{"formula": "a C dangling bond (backed by three Si, a C adatom over a second-layer C) with added SH near the interface of SiO2 on the polar faces of 4H-SiC", "case": "0.4 Å into the amorphous SiO2 from interface 1, the Si face, (0001), of 4H-SiC against SiO2", "xc": "DFT (r2SCAN)", "remark": "one site in one model; shallow levels aren't counted; a lower structure may be missing; the passivant also bonds to other atoms; the defect moves or rebonds away from this site; a nearby site is lower; a lower state of another sort isn't counted; its depth differs with its charge", "favoured charge state with the Fermi energy at the 4H-SiC VBM [e]": 2, "lowest-formation-energy charge state at the 4H-SiC conduction band minimum [e]": 0.00}